Computed values

ωB97M-V/SMD//B3LYP-D4 with 12 explicit outer waters run on the aqueous equilibrium [Pd(H2O)4]²⁺ + C10H12N2O8⁴⁻ ⇌ [Pd(C10H12N2O8)]²⁻ + 4 H2O, ligand, in any protonation state: ethylenediaminetetraacetate (remark: this method missed its lab check; the method's mean absolute error on like measurements is 2.5 log units; a structure keeps a stray imaginary mode) finished: log10 K_assoc at T = 25 °C = 34.6, standard Gibbs free energy of reaction at 25 °C = -197.5 kJ mol⁻¹
ωB97M-V/SMD//B3LYP-D4 with no outer waters run on formation of [Cd(C₂H₈N₂)₂(H₂O)₂]²⁺ from [Cd(C₂H₈N₂)(H₂O)₄]²⁺ and C₂H₈N₂ with release of 2 H₂O in aqueous solution, ligand, in any protonation state: ethylenediamine (remark: this method missed its lab check; the method's mean absolute error on like measurements is 9.3 log units) finished: log10 K_assoc at T = 25 °C = 9.7, standard Gibbs free energy of reaction at 25 °C = -55.3 kJ mol⁻¹
r²SCAN-D4/SMD//B3LYP-D4 with 12 explicit outer waters run on solution-phase equilibrium C₄H₄O₆²⁻ + [VO(H₂O)₅]²⁺ ⇌ [VO(C₄H₄O₆)(H₂O)₃]⁰ + 2 H₂O (solvent: water), ligand, in any protonation state: L-tartrate (remark: the same calculation in ωB97M-V/SMD missed its lab check; the method's mean absolute error on like measurements is 2.9 log units; a structure keeps a stray imaginary mode) finished: log10 K_assoc at T = 25 °C = 10.2
ωB97M-V/C-PCM//B3LYP-D4 with no outer waters run on displacement of 2 H₂O from [Cu(H₂O)₆]²⁺(aq) by C₆H₅O₃⁻(aq) to form [Cu(C₆H₅O₃)(H₂O)₄]⁺(aq), ligand, in any protonation state: maltolate (remark: the same calculation in ωB97M-V/SMD missed its lab check) finished: log10 K_assoc at T = 25 °C = 25.8
PBE0-D3(BJ)/SMD//B3LYP-D4 with no outer waters run on the aqueous equilibrium [Ce(H2O)8]³⁺ + C4H2O4²⁻ ⇌ [Ce(C4H2O4)(H2O)8]⁺, ligand, in any protonation state: maleate (remark: the same calculation in ωB97M-V/SMD missed its lab check; the method's mean absolute error on like measurements is 10.0 log units) finished: log10 K_assoc at T = 25 °C = 11.0
r²SCAN-D4/SMD//B3LYP-D4 with no outer waters run on the aqueous equilibrium [Ag(C2H4NO2)(H2O)3] + C2H4NO2⁻ ⇌ [Ag(C2H4NO2)2]⁻ + 3 H2O, ligand, in any protonation state: glycinate (remark: the same calculation in ωB97M-V/SMD missed its lab check; the method's mean absolute error on like measurements is 10.1 log units) finished: log10 K_assoc at T = 25 °C = 9.4
LC-ωPBE-D3(BJ)/SMD//B3LYP-D4 with no outer waters run on aqueous equilibrium [Y(SO4)(H2O)7]⁺ + SO4²⁻ ⇌ [Y(SO4)2(H2O)7]⁻, ligand, in any protonation state: sulfate (remark: the same calculation in ωB97M-V/SMD missed its lab check; the method's mean absolute error on like measurements is 10.4 log units) finished: log10 K_assoc at T = 25 °C = 4.4
ωB97M-V/SMD//B3LYP-D4 with 12 explicit outer waters run on reaction [Rh(H₂O)₆]³⁺ + C₃H₃N₂⁻ ⇌ [Rh(C₃H₄N₂)(OH)(H₂O)₄]²⁺ + H₂O in aqueous solution, ligand, in any protonation state: imidazole (remark: this method missed its lab check; the method's mean absolute error on like measurements is 2.5 log units) finished: log10 K_assoc at T = 25 °C = 23.9, standard Gibbs free energy of reaction at 25 °C = -136.5 kJ mol⁻¹
PBE0-D3(BJ)/SMD//B3LYP-D4 with 12 explicit outer waters run on the aqueous equilibrium [Ga(H2O)6]³⁺ + C6H15NO3 ⇌ [Ga(C6H15NO3)(H2O)5]³⁺ + H2O, ligand, in any protonation state: triethanolamine (remark: the same calculation in ωB97M-V/SMD missed its lab check; the method's mean absolute error on like measurements is 3.3 log units) finished: log10 K_assoc at T = 25 °C = 6.6
r²SCAN-D4/SMD//B3LYP-D4 with 12 explicit outer waters run on displacement of 2 H₂O from [La(H₂PO₄)(H₂O)₈]²⁺(aq) by H₂PO₄⁻(aq) to form [La(H₂PO₄)₂(H₂O)₆]⁺(aq), ligand, in any protonation state: phosphate (remark: the same calculation in ωB97M-V/SMD missed its lab check; the method's mean absolute error on like measurements is 2.9 log units) finished: log10 K_assoc at T = 25 °C = 2.2
ωB97M-V/SMD//B3LYP-D4 with 12 explicit outer waters run on conversion of aqueous [Co(CH₂N₅)(H₂O)₅]²⁺ to [Co(CH₂N₅)(CH₃N₅)(OH)(H₂O)₃]⁺ by uptake of CH₂N₅⁻ and loss of H₂O, ligand, in any protonation state: 5-aminotetrazolate (remark: this method missed its lab check; the method's mean absolute error on like measurements is 2.5 log units; a ligand is largely a radical, so the oxidation state is only formal) finished: log10 K_assoc at T = 25 °C = 4.7, standard Gibbs free energy of reaction at 25 °C = -26.7 kJ mol⁻¹
DLPNO-CCSD(T)/CBS//B3LYP-D4 plus ωB97M-V/SMD solvation with no outer waters run on [Ga(H₂O)₆]3+ + C₄H₁₃N₃ = [Ga(C₄H₁₃N₃)(H₂O)₃]3+ + 3 H₂O (aqueous), ligand, in any protonation state: diethylenetriamine (remark: the same calculation in ωB97M-V/SMD missed its lab check; the method's mean absolute error on like measurements is 9.5 log units) finished: log10 K_assoc at T = 25 °C = 30.1
r²SCAN-D4/SMD//B3LYP-D4 with 12 explicit outer waters run on formation of [Hg(C₃H₄N₂)₂(H₂O)₃]²⁺ from [Hg(C₃H₄N₂)(H₂O)₅]²⁺ and C₃H₄N₂ with release of 2 H₂O in aqueous solution, ligand, in any protonation state: imidazole (remark: the same calculation in ωB97M-V/SMD missed its lab check; the method's mean absolute error on like measurements is 2.9 log units) finished: log10 K_assoc at T = 25 °C = 9.0
r²SCAN-D4/SMD//B3LYP-D4 with 12 explicit outer waters run on the aqueous equilibrium [Ce(C3H3O4)(OH)(H2O)6]²⁺ + C3H2O4²⁻ ⇌ [Ce(C3H2O4)2(H2O)4] + 3 H2O, ligand, in any protonation state: malonate (remark: the same calculation in ωB97M-V/SMD missed its lab check; the method's mean absolute error on like measurements is 2.9 log units) finished: log10 K_assoc at T = 25 °C = 12.8
PBE0-D3(BJ)/SMD//B3LYP-D4 with 12 explicit outer waters run on reaction [V(H₂O)₆]³⁺ + NO₃⁻ ⇌ [V(NO₃)(H₂O)₅]²⁺ + H₂O in aqueous solution, ligand, in any protonation state: nitrate (remark: the same calculation in ωB97M-V/SMD missed its lab check; the method's mean absolute error on like measurements is 3.3 log units) finished: log10 K_assoc at T = 25 °C = -5.7
ωB97M-V/SMD//B3LYP-D4 with no outer waters run on the aqueous equilibrium [La(C2H3O2)(H2O)8]²⁺ + C2H3O2⁻ ⇌ [La(C2H3O2)2(H2O)5]⁺ + 3 H2O, ligand, in any protonation state: acetate (remark: this method missed its lab check; the method's mean absolute error on like measurements is 9.3 log units) finished: log10 K_assoc at T = 25 °C = 7.2, standard Gibbs free energy of reaction at 25 °C = -41.2 kJ mol⁻¹